DFT results

At the GGA-PBEsol level, Fe2Ni3Zn (space group P4/mmm) (remark: doubtful) shows an E_form of -0.11 eV per atom.

According to PBE+U, FeLi2Mn3O8 (space group R-3m) has an E_form of -2.00 eV per atom.

At the LDA level, PdNiZnAg (space group Cm) (remark: doubtful: it includes the strain energy of another functional's geometry) shows an E_form of -0.04 eV per atom.

At the GGA-PBE level, C2N2S2Sr (space group C2/c) (remark: doubtful: it includes the strain energy of another functional's geometry) shows an E_form of -0.48 eV per atom.

According to r²SCAN, GeO6Ti2 (space group C2) (remark: doubtful: it includes the strain energy of another functional's geometry) has an E_form of -2.74 eV per atom.

At the r²SCAN level, PbMnS3 (space group P63mc) (remark: doubtful: it includes the strain energy of another functional's geometry) shows an E_form of -0.57 eV per atom.

According to r²SCAN, Cd3SeTe2 (space group P3m1) has an E_form of -0.62 eV per atom.

At the LDA level, AlB5N6 (space group Amm2) (remark: doubtful: it includes the strain energy of another functional's geometry) shows an E_form of -1.44 eV per atom.

According to PET-OMat-S+D3(BJ) (machine-learned potential), Al5LiS8 (space group F-43m) has an E_form of -1.26 eV per atom.

According to GGA-PBE, ordered GeS0.25Se0.25Te0.5 (space group Pmm2) has an E_form of -0.11 eV per atom.

At the PW91 level, N2TaV (space group P3m1) (remark: doubtful: it includes the strain energy of another functional's geometry) shows an E_form of -0.81 eV per atom.

In experiments on TiN (Fm-3m), the formation enthalpy is -336.6 kJ/mol (face-centred cubic, 298 K). According to GGA-PBE, titanium nitride (TiN) has an E_form of -1.74 eV per atom.

At the r²SCAN level, F2LaP2Ta (space group R-3m) (remark: doubtful: it includes the strain energy of another functional's geometry) shows an E_form of -1.63 eV per atom.

At the SevenNet-0 (machine-learned potential) level, GePtRuSi (space group Pmn2_1) shows an E_form of -0.57 eV per atom.

At the revTPSS level, Ca2TiRuO6 (space group Pmm2) (remark: doubtful: it includes the strain energy of another functional's geometry) shows an E_form of -2.41 eV per atom.

According to GGA-PBE, Al2C3N3Ti8 (space group P-3m1) has an E_form of -1.14 eV per atom.

According to GGA-PBEsol, AlGa2N3 (space group P6_3mc) has an E_form of -0.92 eV per atom.

At the GGA-PBEsol level, L12 LuPt3 (space group Pm-3m) shows an E_form of -1.11 eV per atom.

At the GGA-PBEsol level, CdPbS4Sn2 (space group C2/m) shows an E_form of -0.49 eV per atom.

At the PBE+U level, Bi2Fe2Ni2O9 (space group P2_1/c) shows an E_form of -1.38 eV per atom.

According to LDA, ordered In0.75Ga0.25P0.25As0.75 (space group Pm) has an E_form of -0.22 eV per atom.

According to PET-OMat-S (machine-learned potential), RuNiSi4 (space group P4/mmm) has an E_form of -0.35 eV per atom.

According to LDA, ordered Mg0.25Zn0.75S (space group Pm-3m) has an E_form of -0.86 eV per atom.

At the r2SCAN+rVV10 level, Ge2O5Sb2 (space group P-3m1) shows an E_form of -0.70 eV per atom.